Simulation summary

Calculations on $\mathrm{Ge_{P}}$ (site 3 of 3) in CuP$_{3}$Si$_{2}$ (Cc, No. 9) (1 in 18) with HSE06 yield a calculated widest gap in the density of states around E$_{F}$ of 0.801 eV and a calculated energy separation between the highest filled and lowest empty states of 0.000 eV.
Calculations on GaNZr$_{2}$ (R$\bar{3}$m, No. 166) with r2SCAN+D3(BJ) yield an atomic volume of 16 A^3/atom.
Calculations on an As$_{4}$Hf$_{3}$Ti(11$\bar{2}$0) slab (P3m1, No. 156) (9.3 Å film) with r²SCAN yield a WF of 4.0 eV.
With HSE06, we obtain for an Ir$_{2}$Sc$_{4}$Si(0001) slab (R$\bar{3}$m, No. 166) (14.6 Å film) a WF of 2.6 eV.
Calculations on elemental selenium (Pm$\bar{3}$m, No. 221) with HSE06 yield a N(E) within ~0.2 eV of E$_{F}$ of 0.443 states/eV per atom and an average electron speed at the Fermi level of 17.75 10⁵ m/s.
Calculations on $\mathrm{As_{Ge}}$ (site 8 of 8) in Ge$_{8}$SiSn$_{3}$ (Cm, No. 8) (1 in 24) with optB86b-vdW yield a calculated energy separation between the highest filled and lowest empty states of 0.000 eV.
Calculations on $\mathrm{Co_{Rh}}$ in Ca$_{2}$PtRh$_{3}$ (R$\bar{3}$m, No. 166) (1 in 12) with HSE06 yield a N(E) within ~0.4 eV of E$_{F}$ of 0.411 states/eV per atom, a spin polarization P close to the Fermi level of -10.85 %, a total magnetization of the cell of 2.747 μ_B and a maximum local spin moment of 2.049 μ_B.
Calculations on a Mg$_{5}$Pt$_{2}$(001) slab (C2/c, No. 15) (3.7 Å film) with r2SCAN+D3(BJ)+SOC (remark: doubtful) yield a N(E) within ~0.2 eV of E$_{F}$ of 0.409 states/eV per atom.